r2SCAN on r2SCAN+rVV10 geometries gives an O atom (bonded to P, and to Si of the surface) of intact adsorbed BuPO3H2 on dried amorphous SiO2, with strained, exposed Si and 1.4 free OH per nm² (coverage 0.69 per nm²) (remark: one small patch, and a learned potential made the glass; the surface is metastable, as it has a lower form; at best metastable, as a reacted form is lower) a ground-state partial charge on O from Bader analysis of -1.56 e, a final-state Bader charge of O, including the core-hole charge of -0.88 e and an increase in the adsorbate's Bader electron population with the core hole (an overestimate of the charge transfer) of 0.15.